Simulation summary

According to PET-MAD-S 1.6 (machine-learned potential), tetragonal WTeCrMoO₁₂ (space group P4) (remark: doubtful: the cell and its end members may not have kept one structure) has an energy of mixing from WTeMo2O12 and WTeCr2O12 in the P4 structure of 21.75 meV/atom.